DFT (PBEsol) run on Ruddlesden-Popper-type Sr₂TiO₄ with 1 La and 1 Al substituting for Sr and Ti, respectively, per 4 formula units, lowest arrangement found, stress-free, space group Pmm2, the ideal Ruddlesden-Popper cell's axes a ≤ b, single domain at 0 K and fixed strain (remark: the same calculation in r2SCAN+rVV10 missed its lab check; a very soft mode makes the permittivity uncertain along one axis) finished: ⟨εs⟩ = 61.7, total (electronic + ionic) dielectric constant along a = 82.1, static permittivity in the b direction = 82.1, static permittivity parallel to the c axis = 20.7
ωB97X-D3(BJ) run on gaseous HfCl3(NEtMe), name: trichloro(ethylmethylamido)hafnium finished: shortest centre–ligand Hf–Cl bond distance = 2.337 Å, maximum centre-to-ligand Hf–Cl distance = 2.351 Å, Hf–N distance = 1.972 Å, smallest Cl–Hf–Cl bond angle = 110 °, maximum bond angle θ(Cl-Hf-Cl) = 112 °, smallest angle between Hf–Cl and Hf–N bonds at the same Hf atom = 107 °